Computed values

## tetragonal AgCuHgSiSe4 in I-4, no. 82, holes in the valence band
r2SCAN+SOC results
remark: The undoped crystal's own electrons and holes change the coefficient by 10 μV/K or more up to 10¹⁸ per cm³ at 300 K, up to 10¹⁹ at 600 K and up to 10²⁰ at 900 K, and the second set's often at heavier doping and lower temperature too. Those values, of which some even have their sign reversed, hang on the gap, and on giving electrons and holes the same relaxation time. r2SCAN usually makes a gap too narrow. HSE06 gives these bands a gap of 0.80 eV
Seebeck coefficient at 300 K (doping 1e+18 per cm³): 242 μV/K
Seebeck coefficient at 300 K (doping 1e+19 per cm³): 356 μV/K
Seebeck coefficient at 300 K (doping 1e+20 per cm³): 198 μV/K
Seebeck coefficient at 300 K (doping 1e+21 per cm³): 97 μV/K

## monoclinic BaAgAuGeSe4 in C2, no. 5
HSE06+SOC results
undoped Seebeck coefficient (600 K): 90 μV/K
undoped Seebeck coefficient (900 K): 65 μV/K